When an O atom (bonded to 2 Ga and 1 Zn; 3.06 Å from the defect) at an O vacancy (charge +2; the missing O was bonded to 2 Ga and 1 Zn; nearest metals Zn at 2.8 Å, Ga at 3.0 Å, Ga at 3.1 Å, Ga at 3.1 Å and Zn at 3.1 Å) in amorphous InGaZnO<sub>4</sub> with a low mass density of 5.24 g cm⁻³ is calculated with HSE06 on r2SCAN geometries (remark: such values missed their lab check; a learned potential made the glass; includes a lasting rearrangement of the glass), the quadrupole coupling C_Q of ¹⁷O is 5.91 MHz.